First-principles data

| crystal | symmetry | case | theory | remark | result |
|---|---|---|---|---|---|
| EtOH adsorbed on bare Ge(100), with buckled dimers (p(2×2)) | - | coverage 0.78 per nm², intact | r²SCAN+rVV10 | - | deformation energy of the surface 0.07 eV; deformation energy of the adsorbate 0.04 eV; interaction energy of the deformed adsorbate and surface -1.08 eV; nonlocal dispersion term of the adsorption energy -0.23 eV |
| 2×1-reconstructed clean Si(001) | - | reaction Si3H8(g) → Si2H5* + SiH3* (dissociative adsorption; the two halves go to facing atoms of two dimer rows) at whichever two nearby dimer atoms give the lowest path (bare Si and bare Si), 2.36 nm² cell | HSE06-D3(BJ)//r²SCAN+rVV10 | not checked against measurements; a state with two lone dangling bonds may have a lower, spin-polarized form | reaction energy (from the separated reactants to the product) -2.62 eV |
| a-HfO₂ (6.7 OH/nm²) | - | reaction O-H* + Hf(OtBu)4 → O-Hf(OtBu)3* + tBuOH (Hf(OtBu)4 = tetrakis(tert-butoxo)hafnium) at a full inhibitor layer of (dimethylamino)trimethylsilane (bound by SiMe3(NMe2) + H* → SiC3H9* + C2H7N; 2.5 per nm²), less one molecule per cell,, 1.19 nm² cell, gas at 10 Pa | transition-state theory on HSE06-D3(BJ)//r²SCAN+rVV10 | not checked against measurements; crowded by its periodic images; one patch of a glass that a learned potential made; with estimated vibrations | Arrhenius activation energy of the reaction from the adsorbed state (250 °C) 1.54 eV; log10 of the rate constant of the reaction from the adsorbed state in s⁻¹ (250 °C) -4.9 |
| AlN(10-10), with one OH on each top Al and one H on each top N, after replacing 2.2 OH per nm² by Cl | - | reaction OH(surface) + HCl(g) → Cl(surface) + H2O(g), 0.93 nm² cell | RPBE//r²SCAN+rVV10 | not checked against measurements; the starting surface has a lower form | mean reaction energy (from zero up to this coverage) -0.09 eV; mean reaction energy (from 1.1 per nm² up to this coverage) -0.07 eV |
| orthorhombic (Pca2_1) Hf₀.₅Zr₀.₅O₂(001) ferroelectric capacitor with W(110) electrodes at zero bias | - | 8 cation planes thick, ordered alloy, at -2% biaxial strain, bcc W strained to fit the film, abrupt single-domain model, polarization counted from cubic fluorite | LDA on r²SCAN+rVV10 geometries | the same calculation in HSE06 missed its lab check | electron barrier (interface that the polarization points away from) 1.36 eV; electron barrier (interface that the polarization points toward) 1.56 eV; hole barrier (interface that the polarization points away from) 2.61 eV; hole barrier (interface that the polarization points toward) 2.42 eV |
| Ru(0001)-(2×2) with 0.25 ML of O in hcp sites | - | C atom (in C4H12N2Si; bonded to 3 H and N; C-N 1.48 Å; one of 2 alike) of reacted SiH2(NMe2)2 (split into C4H12N2Si (on O and Ru) and 2 × H (on Ru)), coverage 0.99 per nm² | RPBE ΔSCF on r²SCAN+rVV10 geometries | its lab check passed, but had no case like this; other products may be lower | core-level C 1s binding energy (from the Fermi level, calibrated to one measured line) 285.15 eV |
| S-site B in free-standing 2H-MoS₂ single layer | - | - | hybrid DFT (HSE06) | a lower bound, as the guest's own compounds aren't counted; not checked against measurements | formation energy when neutral (Mo-rich, with B from α-B) 2.65 eV; formation energy when neutral (S-rich, with B from α-B) 4.11 eV |
| the gas-phase dissociative electron attachment e⁻ + AsH2(OH) → AsH(OH)⁻ + H | - | - | r²SCAN-D4//ωB97X-D3(BJ) | not checked against measurements | thermochemical threshold energy at 0 K 1.98 eV |
| O interstitial in amorphous InGaZnO₄ (cooling rate 270 K/ps) | - | charge -2, as an oxide ion, with O bonded to Ga at 2.08 Å, Zn at 2.11 Å, In at 2.19 Å, In at 2.23 Å | DFT (r2SCAN) | a learned potential made the glass | highest harmonic wavenumber of the defect's atoms, with the host held 474 cm-1; Bader charge of that O -1.31 e |
| gas-phase dissociative ionization e⁻ + YH(OEt)2 → YH(OEt) + OEt⁺ (rearranged) + 2 e⁻ | - | - | r²SCAN-D4//ωB97X-D3(BJ) | not checked against measurements | thermochemical threshold energy at 0 K 11.09 eV |
| gas-phase dissociative electron attachment e⁻ + nPrSH → CH3CH2CHSH⁻ + H | - | parent molecule: 1-propanethiol | ωB97M-V//ωB97X-D3(BJ) | not checked against measurements | thermochemical threshold energy at 0 K 3.38 eV |
| bimolecular gas-phase addition step SiH₂Cl₂ + WOF₄ → W(SiH₂ClO)ClF₄ | - | - | PBE0-D3(BJ)//ωB97X-D3(BJ) | not checked against measurements | activation enthalpy at 298 K (from separated reactants, singlet path) 71.0 kJ/mol |
| the gas-phase reaction [GaCl2(OiPr)]2 → 2 GaCl2(OiPr) | - | - | a collision-limit estimate on ωB97M-V//PBE0-D3(BJ) | not checked against measurements | log10 of an upper bound on the high-pressure rate constant in s⁻¹ (200 °C) -5.3; log10 of an upper bound on the high-pressure rate constant in s⁻¹ (300 °C) -0.6; log10 of an upper bound on the high-pressure rate constant in s⁻¹ (400 °C) 2.6 |
| C | Fd-3m | Cl on C's site | DD-RSH-CAM | - | distance from the Cl atom to its nearest neighbour, C (charge -1) 1.71 Å; displacement of the Cl atom from the lattice site (charge -1) 0.42 Å; distance from the Cl atom to its nearest neighbour, C (charge -2) 1.71 Å; displacement of the Cl atom from the lattice site (charge -2) 0.47 Å |
| gaseous MnCl(CO)5 | - | - | ωB97M-V//PBE0-D3(BJ) | - | ground-state spin multiplicity 1 |
| a-Al₂O₃ (7.2 OH/nm²) | - | surface Al atom (bonded to 4 O, and to O of the adsorbate; 1.5 Å below the adsorbate-free surface's top heavy atom) beside reacted HCHO (turned into CH3O2 (with OH from the slab, on Al)), coverage 0.90 per nm² | r²SCAN ΔSCF on r²SCAN+rVV10 geometries | one small patch, and a learned potential made the glass; the surface is metastable, as it has a lower form; its calibration, in a metal, may not carry over; other products may be lower | core-level Al 2p3/2 binding energy (from the vacuum level of the adsorbate-free surface, calibrated to one measured line) 79.65 eV |